First-principles data

LiAl2RuO6 in R3, #146
functional: DFT-r2SCAN
E_form: -2.35 eV atom⁻¹

Li3Ca2Mg in R-3m, #166
functional: r²SCAN+rVV10
E_form: -0.05 eV atom⁻¹

HgPt(CN)2 in Aem2, #39
functional: r²SCAN+rVV10
total magnetic moment per atom: 0.00 μ_B/atom

ScTiBe4 in F-43m, #216
functional: DFT-PBE
maximum local moment m_max: 0.69 μB
magnetisation μ_0M: 0.24 T
abs(P(E_F)): 64 %
energy advantage of parallel spin alignment over the best alternative arrangement: 33 meV per magnetic atom

LiGaSi2O6 in Ibam, temperature: 1200
functional: PET-MAD corrected by r²SCAN, by classical dynamics at 300 K
α_L(300 K) from MD with a DFT-corrected MLIP: 6.3 ppm/°C

Ni2ZnAl in P4/mmm, #123
functional: DFT-r2SCAN
shear modulus of elasticity: 59 GPa
modulus of elasticity in tension: 160 GPa

TlCl2 in I41/a, #88
functional: DFT-r2SCAN
density: 4.78 g/cm^3
decomposition energy ΔE_d (compound minus competing phases): -9 meV/atom
cohesive energy E_c: 2.57 eV atom⁻¹
observed: density = 4.64 g/cm³ (scheelite type)

K4TiSe4 in P-421c, #114
functional: DFT-PBE
atomic volume: 34.8 Å^3/atom